First-principles data

amorphous-phase In2O3, O atom (neighbours In at 2.17 Å (which has 5 O), In at 2.22 Å (5 O), In at 2.28 Å (4 O), In at 2.32 Å (6 O); 3.64 Å from the defect) at an O vacancy (charge 0; the missing O was bonded to 3 In; nearest metals In at 1.5 Å, In at 1.8 Å, In at 3.0 Å, In at 3.6 Å and In at 3.7 Å) by LAK on r2SCAN geometries (remark: such values missed their lab check; a learned potential made the glass; the sign means little, as η is near 1) → NQCC C_Q for ¹⁷O -1.19 MHz, quadrupole asymmetry parameter η 0.92
amorphous InGaZnO4, O atom (bonded to 2 In and 2 Ga; 2.72 Å from the defect) at an O vacancy (charge +2; the missing O was bonded to 3 In and 1 Zn; nearest metals In at 2.2 Å, In at 2.4 Å, Zn at 2.5 Å, In at 2.5 Å and Zn at 3.1 Å) by DFT (r2SCAN) (remark: such values missed their lab check; a learned potential made the glass) → NQCC C_Q for ¹⁷O 2.14 MHz, quadrupole asymmetry parameter η 0.65
amorphous In-Zn-O with In:Zn = 5:1, O atom (bonded to 4 In; 3.11 Å from the defect) at an O vacancy (charge +2; the missing O was bonded to 3 In and 1 Zn; nearest metals Zn at 2.5 Å, In at 2.6 Å, In at 2.7 Å, In at 2.7 Å and In at 3.0 Å) by DFT (r2SCAN) (remark: such values missed their lab check; a learned potential made the glass) → NQCC C_Q for ¹⁷O 1.34 MHz, quadrupole asymmetry parameter η 0.80
amorphous oxide with a metal composition of In:Ga:Zn = 2:1:2, O atom (bonded to 2 In and 2 Zn at 1.99 to 2.22 Å), defect-free, quenched sample 3 by r2SCAN with semicore states (remark: such values missed their lab check; a learned potential made the glass) → NQCC C_Q for ¹⁷O 3.54 MHz
amorphous oxide with a metal composition of In:Ga:Zn = 5:1:6, O atom (bonded to 2 In and 2 Zn; 3.90 Å from the defect) at interstitial H (charge -1; as a hydroxyl; nearest metals In at 2.6 Å, Zn at 2.6 Å, In at 2.7 Å, Zn at 2.7 Å and In at 2.8 Å) by DFT (r2SCAN) (remark: such values missed their lab check; a learned potential made the glass; the structure isn't a minimum in HSE06; it may ionize in a larger cell; metals trap two of the electrons, and in HSE06 such forms are almost never as stable as charge +1) → NQCC C_Q for ¹⁷O -2.53 MHz, quadrupole asymmetry parameter η 0.67
amorphous Ga2O3, O atom (bonded to 3 Ga at 1.85 to 2.02 Å), defect-free, quenched sample 2 by HSE06 on r2SCAN geometries (remark: such values missed their lab check; a learned potential made the glass) → NQCC C_Q for ¹⁷O 5.57 MHz
amorphous oxide with a metal composition of In:Ga:Zn = 3:2:1, O atom (bonded to 3 In and 1 Ga; 3.06 Å from the defect) at an O vacancy (charge 0; the missing O was bonded to 3 In and 1 Ga; nearest metals Ga at 1.4 Å, In at 1.8 Å, In at 2.3 Å, In at 2.9 Å and Ga at 3.7 Å) by HSE06 on r2SCAN geometries (remark: such values missed their lab check; a learned potential made the glass; the structure isn't a minimum in HSE06) → NQCC C_Q for ¹⁷O 2.97 MHz
amorphous In-Ga-O with In:Ga = 1:5, O atom (bonded to 3 Ga at 1.85 to 1.92 Å), defect-free, quenched sample 1 by r2SCAN with semicore states (remark: such values missed their lab check; a learned potential made the glass) → NQCC C_Q for ¹⁷O 4.65 MHz
amorphous oxide with a metal composition of In:Ga:Zn = 4:2:3, O atom (neighbours Zn at 1.99 Å (which has 5 O), In at 2.01 Å (4 O), In at 2.07 Å (5 O); 2.66 Å from the defect) at an O vacancy holding one H (charge +1; as H on metal; the missing O was bonded to 2 In and 1 Ga; nearest metals Ga at 1.6 Å, In at 2.1 Å, In at 2.9 Å, In at 3.1 Å and Ga at 3.2 Å) by DFT (r2SCAN) (remark: such values missed their lab check; a learned potential made the glass; the sign means little, as η is near 1) → NQCC C_Q for ¹⁷O 5.54 MHz, quadrupole asymmetry parameter η 0.88
amorphous oxide with a metal composition of In:Ga:Zn = 1:3:2, O atom (bonded to 2 Ga and 1 Zn; 3.50 Å from the defect) at an O vacancy holding two H (charge 0; as two H on metals; the missing O was bonded to 2 Ga and 1 Zn; nearest metals Ga at 1.9 Å, Ga at 2.0 Å, Zn at 2.2 Å, Ga at 3.1 Å and Ga at 3.2 Å) by DFT (r2SCAN) (remark: such values missed their lab check; a learned potential made the glass) → NQCC C_Q for ¹⁷O 4.48 MHz, quadrupole asymmetry parameter η 0.20
amorphous In-Ga-Zn oxide (In:Ga:Zn = 2:2:1), O atom (bonded to 2 In, 1 Ga and 1 Zn at 1.92 to 2.29 Å), defect-free, quenched sample 5 by HSE06 on r2SCAN geometries (remark: such values missed their lab check; a learned potential made the glass) → NQCC C_Q for ¹⁷O -2.50 MHz
amorphous In-Ga-Zn oxide (In:Ga:Zn = 1:2:1), O atom (bonded to 2 In and 1 Ga at 1.83 to 2.11 Å), defect-free, quenched sample 1 by LAK on r2SCAN geometries (remark: such values missed their lab check; a learned potential made the glass) → NQCC C_Q for ¹⁷O 5.94 MHz
amorphous Ga-Zn-O with Ga:Zn = 5:1, O atom (bonded to 3 Ga; 3.39 Å from the defect) at an O vacancy holding one H (charge -1; as H on metal; the missing O was bonded to 2 Ga and 1 Zn; nearest metals Ga at 1.2 Å, Ga at 1.8 Å, Zn at 2.5 Å, Ga at 3.3 Å and Ga at 3.3 Å) by HSE06 on r2SCAN geometries (remark: such values missed their lab check; a learned potential made the glass; metals trap two of the electrons, and in HSE06 such forms are almost never as stable as charge +1) → NQCC C_Q for ¹⁷O 6.06 MHz
amorphous Ga-Zn-O with Ga:Zn = 2:1, O atom (bonded to 3 Ga; 2.74 Å from the defect) at an O vacancy (charge 0; the missing O was bonded to 2 Ga and 1 Zn; nearest metals Ga at 1.5 Å, Ga at 1.7 Å, Zn at 2.2 Å, Ga at 3.2 Å and Ga at 3.3 Å) by DFT (r2SCAN) (remark: such values missed their lab check; a learned potential made the glass) → NQCC C_Q for ¹⁷O 5.50 MHz, quadrupole asymmetry parameter η 0.15
amorphous In-Ga-Zn oxide (In:Ga:Zn = 2:1:1), O atom (bonded to 3 In and 1 Zn; 3.94 Å from the defect) at interstitial H (charge -1; as H on metal; nearest metals In at 1.8 Å, Zn at 1.9 Å, Zn at 1.9 Å, Zn at 2.3 Å and Ga at 3.2 Å) by DFT (r2SCAN) (remark: such values missed their lab check; a learned potential made the glass; usually not the lowest form at this charge) → NQCC C_Q for ¹⁷O -1.24 MHz, quadrupole asymmetry parameter η 0.47
amorphous In-Zn-O with In:Zn = 1:1, O atom (bonded to 3 In and 1 Zn at 1.94 to 2.21 Å), defect-free, quenched sample 1 by HSE06 on r2SCAN geometries (remark: such values missed their lab check; a learned potential made the glass) → NQCC C_Q for ¹⁷O 1.51 MHz